DFT-PBEsol run on BiKO₆Zr₂ in R3, #146 finished: 50th-percentile optical transition energy = 6.387 eV
HSE06+BSE run on CCuNSe in P6₃mc, #186, same cell size and shape as CuCNS finished: 50th-percentile optical transition energy = 5.147 eV
TASK run on Cl₆IP in P4̄2₁m, #113, external pressure of 2 GPa finished: 50th-percentile optical transition energy = 9.974 eV
DFT-PBEsol run on Ba₂O₅Sc₂ in P2₁/c, #14 finished: 50th-percentile optical transition energy = 7.713 eV
rev-vdW-DF2 run on lutetium(III) sulfide in R3̄m, #166 finished: 50th-percentile optical transition energy = 5.363 eV
HSE06+BSE run on beta-lead monoxide finished: 50th-percentile optical transition energy = 4.593 eV
mBJ run on ordered MgS₀.₂₅Se₀.₅Te₀.₂₅ in Aem2, #39 finished: 50th-percentile optical transition energy = 6.932 eV
DFT-r2SCAN run on Bi₂O₆Se in Cmce, #64, same cell size and shape as Bi₂TeO₆ finished: 50th-percentile optical transition energy = 6.000 eV
DFT-r2SCAN run on F₃O₃SeTl₃ in R3m, #160 (remark: doubtful: two programs disagree under PBEsol) finished: 50th-percentile optical transition energy = 6.690 eV
TASK run on ordered Sn₀.₂₅Ge₀.₇₅Se₀.₇₅Te₀.₂₅ in Amm2, #38, (100) biaxial strain, ε = +2% finished: 50th-percentile optical transition energy = 2.282 eV
mBJ run on cesium hexafluoroiodate(V) in R3̄m, #166 finished: 50th-percentile optical transition energy = 9.620 eV
HSE06+BSE run on CaCl₆Ti in R3̄, #148 finished: 50th-percentile optical transition energy = 6.381 eV
DFT-PBEsol run on Cs3ScF6 in Fm-3m, on the lattice of Rb3ScF6 finished: 50th-percentile optical transition energy = 12.99 eV
DFT-PBEsol run on ordered Cd₀.₈Zn₀.₂S in I4̄m2, #119, (001) biaxial strain, ε = -1.6% finished: 50th-percentile optical transition energy = 5.656 eV, strain energy Es = 2.395 meV per atom, average in-plane stress (tensile positive) = -0.921 GPa
DFT-r2SCAN run on CaHF in P4222 finished: 50th-percentile optical transition energy = 9.287 eV, energy difference ΔE with respect to the F4̄3m ordered configuration = -8.476 meV per atom
DFT-PBEsol run on ordered In₀.₅Sc₀.₅BN₂ in P3m1, #156, same cell size and shape as InAlB₂N₄ finished: 50th-percentile optical transition energy = 6.495 eV